We ran r²SCAN on a Bi$_{\mathrm{W}}$ center in tetragonal WSi$_{2}$ in I4/mmm (remark: not checked against measurements; may not be converged with the cell's size) and found that its Bi impurity formation energy, referenced to bulk Bi and bulk W is 8.49 eV.